DFT results

formula; symmetry; case; theory; remark; result
BiGaO3; P21/c; neutral O vacancy (next to 2 Ga), 40-atom cell; AM05; -; "calculated max. energy gap near EF 2.042 eV; calculated HOMO-LUMO energy gap ΔEHL 2.042 eV"
Al₄Bi₂O₉; Pbam; Al-site Cd (CdAl) (6-fold site), 1 in 8; r2SCAN0; doubtful; "calculated max. energy gap near EF 3.700 eV; net spin magnetic moment per cell 0.000 Bohr magnetons; largest atomic spin magnetic moment 0.000 Bohr magnetons"